EAM (force field) gives Co5Pt2PdNi2 (space group P4/mmm) a second-order elastic constant C44 of 99.40 GPa, a Poisson's ratio (Hill) of 0.355, an aggregate compressional wave velocity V_P of 4.673 km/s, a transverse wave speed c_T in a polycrystalline solid of 2.216 km/s and a θ_D from the mean sound velocity of 322.6 K.

r2SCAN predicts that PrNiSi (space group I4_1md) has a net magnetic moment μ of 0.76 μB/atom.

HSE06 gives FrTlMnF5 (space group Pmmm) a transverse wave speed c_T in a polycrystalline solid of 1.314 km/s and a θ_D from the mean sound velocity of 156.8 K.

PET-OMat-S (machine-learned potential) gives Sr2CoB2O6 (space group C2/m) (biaxial ε_∥ = +3%, (001) plane) an E_strain of 15.10 meV/atom and a half-trace of the in-plane stress tensor (compression negative) of 6.209 GPa.

PBEsol predicts that cadmium(II) sulfide (space group P6_3mc) has a m_e* of 0.11 mₑ. Experiment gives CdS (phase not stated) an electron mass of 0.2 m_e (isotropic).

TASK gives ZnPbH6 (space group R-3m) a D(E) averaged from about 0.2 eV below to about 0.2 eV above E_F of 0.171 states/eV per atom.

LDA gives CrPd5Cu2 (space group I4/mmm) (remark: not the ground state) a net magnetic moment μ of 0.35 μB/atom.

MACE-MPA-0 (machine-learned potential) predicts that lithium thioantimonite (space group R-3) (biaxial ε_∥ = -1%, (0001) plane) has a mean atomic volume of 20.4 Å³/atom.

r2SCAN gives lanthanum antimonide (space group P4/mmm) a D(E) averaged from about 0.2 eV below to about 0.2 eV above E_F of 0.504 states/eV per atom and a mean magnitude of the group velocity on the Fermi surface of 3.676 10⁵ m/s.

r2SCAN predicts that Pb7Se3Te4 (space group R-3m) (R-3m order with 14% unlike pairs) has an energy relative to the ordered R3m structure of 0.459 meV/atom.

optB88-vdW gives SrTiSb2 (space group R-3m) a D(E) averaged from about 0.2 eV below to about 0.2 eV above E_F of 0.405 states/eV per atom and a mean magnitude of the group velocity on the Fermi surface of 3.760 10⁵ m/s.

HSE06 predicts that Mn2Fe3Ge (space group P6_3/mmc) has a heat of formation of 0.00 eV atom⁻¹.

HSE06 gives Sr2NiO4 (space group Fd-3m) a net magnetic moment μ of 0.57 μB/atom.

r2SCAN gives Mg3Hg2Se5 (space group R3m) a hole conductivity effective mass (directional harmonic mean) of 0.217 mₑ.

PET-OMat-S (machine-learned potential) predicts that TiB12 (space group Fm-3m) (lattice fixed to that of HfB12) has a Hill-averaged shear modulus G_H of 181.4 GPa, an E_Hill of 420.1 GPa, a second-order elastic constant C11 of 356.9 GPa, a second-order elastic constant C12 of 128.7 GPa, a second-order elastic constant C44 of 247.5 GPa and a Poisson's ratio (Hill) of 0.158.

HSE06 predicts that CuZnS2O8 (space group C2/m) (biaxial ε_∥ = +1.5%, (001) plane) has a theoretical E_g of 3.08 eV.

r2SCAN predicts that SrNiPdSi (space group P-6m2) has a mean atomic volume of 19.8 Å³/atom.

PBEsol gives CoPd2NiSi4 (space group Pm) a mean atomic volume of 13.1 Å³/atom.

r2SCAN gives TiRh7 (space group Fm-3m) ((110) biaxial strain, ε_∥ = +2%, ε_⊥ = 0) (remark: doubtful) an E_strain of 21.20 meV/atom.

OFR2 predicts that MoW2Al6 (space group C222) has a mean atomic volume of 15.1 Å³/atom.

r2SCAN predicts that Hf5TiRh8In2 (space group P2/m) (biaxial ε_∥ = +1.2%, (100) plane) has a D(E) averaged from about 0.4 eV below to about 0.4 eV above E_F of 0.642 states/eV per atom, an E_strain of 3.688 meV/atom and a half-trace of the in-plane stress tensor (compression negative) of 2.907 GPa.

r2SCAN predicts that Zr2SnSiO8 (space group Imm2) (lattice fixed to that of Ge2SnSiO8) has a theoretical E_g of 3.82 eV.

r2SCAN gives Mg2LaTaO6 (space group R-3) (at 10 GPa) a dilatation ΔV/V of -5.359 %.

PBEsol gives Ba2HfGeO6 (space group P4/mmm) (+1% uniaxial strain along [100]) a c of 7.888 Å, a ρ_calc of 7.800 g/cm³, a mean nearest-neighbor separation of 2.132 Å, a minimum first-shell distance around O of 1.851 Å, a maximum first-shell bond length around oxygen of 2.061 Å and an average transverse strain of -0.227 %.

PBEsol gives HfZrTiSiO8 (space group I-4) a theoretical minimum direct band gap of 3.447 eV.

LDA gives BaMgBiTaO6 (space group F-43m) a theoretical minimum direct band gap of 1.453 eV.

PBEsol predicts that Ba2GaNbO6 (space group Fm-3m) has a θ_D from the mean sound velocity of 512.8 K.

r2SCAN gives TaMoAsP (space group Imm2) (-0.75% uniaxial strain along [100]) a length of lattice vector a of 3.284 Å, a lattice constant b of 3.382 Å, a c of 11.43 Å, a ρ_calc of 10.02 g/cm³, a mean nearest-neighbor separation of 2.502 Å and a minimum first-shell distance around Ta of 2.522 Å.

HSE06 gives MgGaF5 (space group C2/c) (biaxial ε_∥ = -3.6%, (100) plane) a theoretical minimum direct band gap of 8.098 eV, a hole conductivity effective mass (directional harmonic mean) of 3.746 mₑ, an E_strain of 23.88 meV/atom and a half-trace of the in-plane stress tensor (compression negative) of -9.107 GPa.

HSE06+BSE gives manganese(II) perrhenate (space group P-3m1) ((0001) biaxial strain, ε_∥ = +1.5%, ε_⊥ = 0) (remark: not the ground state) a binding energy of the lowest Q = 0 exciton of 1.353 eV, an optical gap (lowest bright exciton) of 2.895 eV and a refractive index n at 589 nm with electron-hole interaction of 2.009.

r2SCAN predicts that Fe2PtPdNi2 (space group P4/mmm) has a mean atomic volume of 12.7 Å³/atom.

RPA@r²SCAN predicts that SrAg2S2 (space group P-3m1) has a heat of formation of -1.11 eV atom⁻¹.